First-principles data

With optB86b-vdW, we obtain for I₃₂In₈SiSr₃ (C2/m) a formation energy of -0.67 eV per atom.
Calculations on GeIr₂RuSiTi₂ (I2₁2₁2₁) with r²SCAN yield a formation energy of -0.89 eV per atom.
With r²SCAN, we obtain for Ag₃LiO₁₂Ta₄ (R3c) a formation energy of -2.39 eV per atom.
Calculations on Hg₂O₃Ti₆ (P3̄m1) with r²SCAN yield a formation energy of -1.54 eV per atom.